| formula | case | method | remark | quadrupole coupling C_Q of ⁶⁷Zn [MHz] |
|---|---|---|---|---|
| non-crystalline InGaZnO₄ | Zn atom (bonded to 5 O at 1.94 to 2.33 Å), pristine, quenched model 1 | LAK on r2SCAN geometries | such values missed their lab check; a learned potential made the glass | -18.5 |